Simulation summary

Zn3Sc2O6 (R3m) | hybrid DFT (HSE06) | calculated E$_{gap}$: 3.76 eV
Ta3NbCo4Ge4 (P-43m), -0.5% uniaxial strain along [110] | HSE12 | calculated E$_{gap}$: 1.95 eV
Ag$_{3}$SbTe$_{4}$ (C2/m) | HSE12 | calculated E$_{gap}$: 0.00 eV
SiSSe (C2/m), external pressure of 3 GPa | rVV10 | calculated E$_{gap}$: 1.39 eV